DFT results

theta-Al2O3 (C2/m), vacancy of O next to interstitial H, charge 0, spin 1/2, on the O site with 3 Al at a mean 1.79 Å, about Cs symmetry, nucleus: H with 3 Al at 1.72 to 1.93 Å, part of the defect, 1.91 Å from the atom with the most spin; PBEsol on HSE06 geometries (remark: this charge is never the stable one); isotropic ¹H hyperfine coupling a 141 MHz; axial ¹H hyperfine coupling b (A∥ = a + 2b) 17.4 MHz; net spin on the atom (in its Voronoi cell) 0.194 electrons
hafnon (HfSiO4), P at the Si position adjacent to a H interstitial defect (P_Si–H_i), charge -1, spin 1/2, about C1 symmetry, nucleus: H with 1 P at 1.40 Å, part of the defect, 1.4 Å from the atom with the most spin; hybrid DFT (HSE06) (remark: this charge is never the stable one); isotropic ¹H hyperfine coupling a 94.8 MHz; axial ¹H hyperfine coupling b (A∥ = a + 2b) 7.01 MHz; net spin on the atom (in its Voronoi cell) 0.085 electrons; net s spin on the atom (in its PAW sphere) 0.023 electrons; net p spin on the atom (in its PAW sphere) 0.001 electrons
MgO, Ti at the Mg position adjacent to a H interstitial defect (Ti_Mg–H_i), charge -1, spin 1, about C3v symmetry, nucleus: H with 1 Ti at 1.69 Å and 3 Mg at 1.79 Å, part of the defect, 1.69 Å from the atom with the most spin; DD-PBE0 on HSE06 geometries; isotropic ¹H hyperfine coupling a -21.9 MHz; axial ¹H hyperfine coupling b (A∥ = a + 2b) 11.3 MHz; net spin on the atom (in its Voronoi cell) 0.055 electrons
monoclinic Ga2O3, Ca at the Ga position adjacent to a H interstitial defect (Ca_Ga–H_i), charge +1, spin 1/2, on the Ga site with 6 O at a mean 2.00 Å, about C1 symmetry, nucleus: H with 1 O at 1.00 Å, part of the defect, 4.24 Å from the atom with the most spin; PBEsol on HSE06 geometries; isotropic ¹H hyperfine coupling a 0.00 MHz; axial ¹H hyperfine coupling b (A∥ = a + 2b) 0.62 MHz; net spin on the atom (in its Voronoi cell) 0.000 electrons
wurtzite GaN (P63mc), Mn on Ga's site next to interstitial H, charge 0, spin 5/2, about C3v symmetry, nucleus: H with 1 N at 1.01 Å and 1 Mn at 1.90 Å, part of the defect, 1.9 Å from the atom with the most spin; PBEsol on HSE06 geometries; isotropic ¹H hyperfine coupling a -3.40 MHz; axial ¹H hyperfine coupling b (A∥ = a + 2b) 12.4 MHz; net spin on the atom (in its Voronoi cell) 0.139 electrons
wurtzite AlN (P63mc), Ge on Al's site next to interstitial H, charge -1, spin 1/2, about Cs symmetry, nucleus: H with 1 Ge at 1.66 Å and 2 Al at 1.85 Å, part of the defect, 1.66 Å from the atom with the most spin; hybrid DFT (HSE06) (remark: this charge is never the stable one); isotropic ¹H hyperfine coupling a 1.91 MHz; axial ¹H hyperfine coupling b (A∥ = a + 2b) 2.55 MHz; net spin on the atom (in its Voronoi cell) 0.006 electrons; net s spin on the atom (in its PAW sphere) 0.001 electrons
tetragonal ZrSiO4 (I41/amd, no. 141), P at the Si position adjacent to a H interstitial defect (P_Si–H_i), charge -1, spin 1/2, about C1 symmetry, nucleus: H with 1 P at 1.38 Å, part of the defect, 5.06 Å from the atom with the most spin; r²SCAN on HSE06 geometries (remark: this charge is never the stable one); isotropic ¹H hyperfine coupling a 0.40 MHz; axial ¹H hyperfine coupling b (A∥ = a + 2b) 0.72 MHz; net spin on the atom (in its Voronoi cell) 0.003 electrons
cubic BN (F-43m, no. 216), Be at the B position adjacent to a H interstitial defect (Be_B–H_i), charge -1, spin 1/2, about C3v symmetry, nucleus: H with 1 Be at 1.49 Å and 3 B at 1.62 Å, part of the defect and with the most spin; hybrid DFT (HSE06) (remark: this charge is never the stable one); isotropic ¹H hyperfine coupling a 1280 MHz; axial ¹H hyperfine coupling b (A∥ = a + 2b) 1.47 MHz; net spin on the atom (in its Voronoi cell) 0.478 electrons; net s spin on the atom (in its PAW sphere) 0.319 electrons; net p spin on the atom (in its PAW sphere) 0.003 electrons
o-HfO2 (Pca21, no. 29), Sc at the Hf position adjacent to a H interstitial defect (Sc_Hf–H_i), charge -1, spin 1/2, about C1 symmetry, nucleus: H with 1 O at 1.03 Å, 2 Hf at 2.32 to 2.57 Å and 1 Sc at 2.39 Å, part of the defect and with the most spin; DD-PBE0 on HSE06 geometries (remark: this charge is never the stable one; the electron may be partly the host's own); isotropic ¹H hyperfine coupling a 19.7 MHz; axial ¹H hyperfine coupling b (A∥ = a + 2b) 21.0 MHz; net spin on the atom (in its Voronoi cell) 0.256 electrons